- KCa<sub>2</sub>(HPO<sub>4</sub>)(H<sub>2</sub>PO<sub>4</sub>)<sub>3</sub>·2H<sub>2</sub>O (P1): HSE06 calculated minimum direct energy gap 7.27 eV, bandgap calculated with spin–orbit coupling (SOC) 7.22 eV
- ScCo<sub>6</sub>Sn<sub>6</sub> (P6/mmm): r²SCAN Co quadrupolar coupling constant C<sub>Q</sub> (absolute value) 56.8 MHz, highest nuclear quadrupole resonance frequency of cobalt 11.1 MHz
- VCrAlC (P-3m1): r²SCAN plasma frequency 2.60 eV, v<sub>F</sub>,rms 2.09 ×10⁵ m/s, bulk resistivity × electron mean free path 16.8 ×10⁻¹⁶ Ω m², minimum plasma frequency 1.18 eV, maximum Drude plasma frequency 3.08 eV, resistivity–mean free path product along the best axis 12.2 ×10⁻¹⁶ Ω m²
- RbAlTiO<sub>4</sub> (Pna2<sub>1</sub>): r²SCAN minimum Al–O interatomic distance 1.75 Å, minimum Ti–O interatomic distance 1.78 Å, minimum Rb–O interatomic distance 2.91 Å
- La2Ni3AgGe4 (P-4m2): r²SCAN atomic volume 17.9 Å³/atom
- CeCuH<sub>4</sub> (Ama2): r²SCAN magnetic moment 0.00 μ_B/atom
- rhombohedral Rb4Y3UTe8 (R-3m, No. 166): r2SCAN+rVV10 E<sub>form</sub> -1.55 eV atom⁻¹
- RhPt<sub>6</sub>Cu<sub>2</sub> (P4<sub>2</sub>/mnm): r²SCAN average interband ε₂ between 800 and 2500 nm 100